First-principles data

Within r2SCAN+rVV10, Hf(NEt2)4 adsorbed on hydroxylated α-Al2O3(0001), with 15.3 bridging OH per nm² (coverage 0.73 per nm², intact) is found to have a deformation energy of the surface of 0.03 eV, a deformation energy of the adsorbate of 0.15 eV, an interaction energy of the deformed adsorbate and surface of -1.39 eV and a nonlocal dispersion term of the adsorption energy of -0.90 eV.